## ZrZn (Pm-3m), (111) surface, ending in Zr over Zn and, on the other side, ending in Zn over Zr
r2SCAN results
mean surface energy: 1.98 J/m²
mean tensile surface stress averaged over directions: 1.1 N/m

## RbBaScSi3O9 (P21/c), fluorine substituting for oxygen, Wyckoff position 4e at (0.1, 0.71, 0.0)
HSE06 results
transition level above valence band (+1/-1): 5.16 eV
transition level below conduction band (+1/-1): 1.34 eV

## Ag2ScInO4 (P-3m1), oxygen vacancy, Wyckoff position 2d (1/3, 2/3, 0.08)
DD-RSH-CAM results
remark: further charges may be stable
transition level above valence band (+2/+1): 1.32 eV
transition level below conduction band (+2/+1): 1.59 eV
transition level above valence band (+1/0): 2.12 eV
transition level below conduction band (+1/0): 0.80 eV

## monoclinic zirconia, (001) face, terminated by O over O and Zr, from the bulk band edges
r2SCAN results
electron affinity: 3.34 eV
observed: ZrO2 (phase not stated): electron affinity = 2.07 eV